First-principles data

IrMoO5 (space group Amm2), neutral O vacancy (next to 1 Ir and 2 Mo), 28-atom cell, from the pure elements by PBEsol => formation energy 3.5 eV
Ge2HfS2Zr (space group No. 99), neutral Zr vacancy (V_Zr), supercell of 24 atoms by PBEsol => density of states N(E) averaged over approximately E_F ± 0.4 eV 0.222 states/eV per atom
AgAsSr (space group No. 194), Pb-for-Ag substitution (Pb_Ag), 1 of 8 replaced by r2SCAN (remark: doubtful: the moment doesn't fit the electron count, so bands are partly filled on this k-mesh) => M_tot per cell 0.629 Bohr magnetons, maximum atom-resolved spin moment 0.111 Bohr magnetons
Br3CdCl3Cs2Pb (space group No. 65) by PET-OMat-S (machine-learned potential) => cell volume per atom 37 Å^3/atom
zinc silicon nitride (space group No. 156), (11-20) facet, d_slab = 7.6 Å by PBEsol+D3(BJ) => E_vac − E_CBM 4.1 eV
Al6BGaN8 (space group No. 216) by HSE03 => theoretical energy gap 4.2 eV
AlIn2O4Sc (space group No. 164), neutral Al antisite on the Sc site (Al_Sc), relative to the pure elements, supercell of 32 atoms by PBE => formation energy 1.3 eV
Ba2LaO6Ta (space group No. 12) by HSE06@PBE => theoretical energy gap 5.3 eV
CGe3 (space group No. 156) by PBEsol => cell volume per atom 17 Å^3/atom
ZrO2, (100) film, about 9 Å thick by GLLB-SC => theoretical energy gap 5.7 eV
Ga2In4P3Sb3 (space group No. 25), Cd-for-In substitution (Cd_In) (site 2 of 4), Cd doping level: 12.5% by PBEsol => a-axis length 4.189 angstrom, lattice parameter b 4.260 angstrom, c 18.58 angstrom, mean distance between the dopant and its 4 nearest neighbours 2.743 angstrom, relative variation of the volume per atom -0.707 %
In2Al2N3P (space group Cm), (010) surface, 8.8 Å film by RPBE+D3 => ionization energy 5.1 eV